compound & space group & system & theory & remark & result & lab value \\
\hline
AlPdPtZn & No. 69 & - & GGA-PBEsol & - & electronic DOS in a window of about ±0.4 eV centered on the Fermi energy 0.303 states/eV per atom & - \\
CrGeTe$_{2}$ & No. 58 & (100) surface plane, 10.2 Å film & GGA-PBE & - & mean distance to the closest neighbouring atom 2.782 Å; film thickness measured between the outermost atomic centers 9.632 Å; minimum interatomic distance 2.719 Å & - \\
BiSSbTe$_{2}$ & No. 160 & 2D slab, 2 layers & PBE+D3(BJ) & doubtful & VBM depth below vacuum 4.8 eV & - \\
Ba2TiNbS6 & P-3m1 & (10-10) surface, 11.7 Å film & WC & - & vacuum work function 3.6 eV & - \\
zinc-blende CdTe & F-43m & - & HSE06@PBE & - & computed energy gap 1.4 eV & band gap = 1.49 eV (zincblende, 298 K, direct) \\
BaNi$_{2}$P$_{2}$ & No. 139 & (100) surface plane, 5.9 Å film & DFT-LDA & doubtful: it includes the strain energy of another functional's geometry & specific surface energy 1.1 J m-2 & - \\
SnCdSSe & R3m & - & rVV10 & - & average volume per atom 30 Å^3/atom & - \\
GeHf$_{2}$O$_{8}$Si & No. 82 & - & TASK & - & electron effective mass 1.45 m_0 & - \\
CGe$_{2}$Si$_{3}$ & No. 156 & neutral germanium-on-silicon antisite defect (GeSi) (next to 1 C), 24-atom cell, from the pure elements & SevenNet-l3i5 (machine-learned potential) & - & defect formation enthalpy ΔH$_{f}$ 0.4 eV & - \\
KI (potassium iodide) & No. 71 & selenium-on-iodine substitution (SeI), under -2.25% of biaxial strain in the (110) plane, 1 in 16 & r2SCAN0 & - & computed largest spacing between adjacent energy levels near the Fermi level 2.917 eV; computed ε(lowest unoccupied) − ε(highest occupied) 2.757 eV; total spin magnetic moment of the cell 1 Bohr magnetons; max. atomic spin moment m$_{s}$ 0.515 Bohr magnetons & undoped KI (rocksalt, Fm-3m): band gap = 6.0 eV \\
GaAl6P7 & Cm & neutral P vacancy (site 6 of 7), 42-atom cell & GGA-PBEsol & - & total spin magnetic moment of the cell 1 Bohr magnetons; max. atomic spin moment m$_{s}$ 0.093 Bohr magnetons & - \\
Al$_{2}$B$_{3}$GaN$_{6}$ & No. 8 & neutral gallium-on-boron antisite defect (GaB) (site 1 of 3), 36-atom cell, from the pure elements & SevenNet-0 (machine-learned potential) & doubtful: it includes the strain energy of another functional's geometry & defect formation enthalpy ΔH$_{f}$ 2.9 eV & - \\
S$_{3}$SeZr$_{2}$ & No. 156 & - & PBE+D3(BJ) & - & lattice parameter along the a axis 3.665 Å; lattice parameter c 11.75 Å & - \\
AlSc4N5 & I4/m & (100) surface, 13.9 Å film & vdW-DF-C09 & doubtful: it includes the strain energy of another functional's geometry & specific surface energy 2.2 J m-2 & - \\
GeSiO4 & C2221 & - & HSE06@PBE & - & computed largest spacing between adjacent energy levels near the Fermi level 5.944 eV; computed ε(lowest unoccupied) − ε(highest occupied) 5.944 eV & - \\
AlBNP & No. 160 & - & GGA-PBEsol & - & lattice parameter along the a axis 3.159 Å; lattice parameter c 15.89 Å; mass per unit volume 3.003 g/cm3; mean distance to the closest neighbouring atom 1.766 Å; minimum interatomic distance 1.590 Å & - \\